1. MgCd6ZnS8 (P-42m): DFT (PBEsol) directionally averaged hole effective mass (harmonic mean) 0.352 mₑ